- CaZnOSe (Pnma): r2SCAN meta-GGA formation energy -2.00 eV per atom